crystal	symmetry	method	remark	ΔH_mix relative to BaAgZn₂Ga (Imm2) and BaAgZn₂Pb (Imm2) [meV per atom]
monoclinic Ba₂Ag₂Zn₄GaPb	C2, No. 5	PET-MAD-S 1.6 (machine-learned potential)	doubtful	-8.721